Computed values

* near-interface V_Ga at SiO<sub>2</sub>/GaN(1-100), 1.5 Å from the interface 2 plane, in GaN, coordinated to 4 N: HSE06 (remark: one site in one model; shallow levels aren't counted; the defect moves or rebonds away from this site) stable charge state q at E<sub>F</sub> = E<sub>V</sub> (GaN) 3 e, lowest-energy charge state with the Fermi level at the GaN CBM -3 e
* Si, Bi<sub>Si</sub>-S<sub>Si</sub> complex, charge 0, spin 1/2, about Cs symmetry, nucleus: Bi with 3 Si at 2.62 Å, part of the defect, 3.82 Å from the atom with the most spin: HSE06 (remark: probably depends on the cell's size; rough, as it's sensitive to the k-mesh; the isotropic part lacks core polarization) ²⁰⁹Bi isotropic hyperfine parameter a 479 MHz, b for ²⁰⁹Bi (A∥ = a + 2b) 1.14 MHz
* CH<sub>3</sub>CH<sub>2</sub>I* dissociation to CH<sub>2</sub>CH<sub>2</sub>I* + H* on I/Ru(0001) with 4.9 I atoms/nm², slab area 1.02 × 10⁻¹⁴ cm² per cell: harmonic transition-state theory on optB88-vdW//rev-vdW-DF2 (remark: the same calculation in rev-vdW-DF2 missed its lab check on clean surfaces' barriers; an adsorbed state may be short-lived) log₁₀(k_−1/s⁻¹), reverse step, per site with θ = 1 for each reacting adsorbate, T = 300 °C 7.9
* single Ni adatom at a close-packed step of fcc Co(100): transition-state theory on RPBE (remark: the same calculation in r2SCAN+rVV10 missed its lab check on barriers; the prefactor is assumed, and may be tenfold off) step-down rate per path via exchange with a step-edge atom at 25 °C 0.47 s⁻¹, step-down rate per path via exchange with a step-edge atom at 100 °C 180 s⁻¹, step-down rate per path via exchange with a step-edge atom at 250 °C 150000 s⁻¹, step-down rate per path via exchange with a step-edge atom at 400 °C 6.5e+06 s⁻¹
* Ta<sub>3</sub>N<sub>5</sub> in Cmcm, Se<sub>N</sub> defect, Wyckoff position 8f, coordinated by 3 Ta at 2.01 Å on average: r2SCAN with HSE06 band edges + a hydrogenic model with r2SCAN's band mass (remark: this method missed its lab check) trap level E<sub>t</sub> − E<sub>v</sub> (+/0) 2.27 eV, trap depth E<sub>c</sub> − E<sub>t</sub> (+/0) 0.00 eV
* Nb<sub>2</sub>O<sub>5</sub> glass, reaction Nb-O + HCl → Nb-Cl + H-O of one molecule with one Nb-O bond, representative scissile bond of 1.9 Å, attacked Nb center 6-fold coordinated by O, departing O 3-fold by Nb, angled 106° and 131° from that bond: r2SCAN+rVV10 (remark: a learned potential made the glass; other bonds change too; the molecule falls apart with no barrier; the attacked bond doesn't fully break; includes a lasting rearrangement of the glass) ZPE(products) − ZPE(free reactant molecule) − ZPE(empty glass) 0.17 eV
* C in Fd-3m, Mn on C's site, charge 0, spin 1/2, about D2d symmetry, nucleus: Mn with 12 C at 1.76 to 2.57 Å, part of the defect and with the most spin: HSE06 net spin within the atom's Voronoi cell 1.081 electrons, net s-electron spin within the atom's projector augmented-wave sphere 0.010 electrons, atomic p spin population ρ<sub>p</sub> (PAW sphere) -0.016 electrons, d-orbital spin population in the atom's PAW sphere 1.085 electrons
* InAlP<sub>2</sub> in P-4m2, Mo<sub>Al</sub> defect, chemical potentials referenced to the elemental phases: HSE06 (remark: a hybrid suits this metal reservoir poorly; not checked against measurements) defect formation energy E^f for a mid-gap Fermi level 2.91 eV, defect charge state q (E<sub>F</sub> at midgap) 0.00 e, formation energy in the +1 charge state with the Fermi level at the valence band maximum 1.77 eV, formation energy in the 0 charge state with the Fermi level at the valence band maximum 2.91 eV, formation energy in the -1 charge state with the Fermi level at the valence band maximum 4.62 eV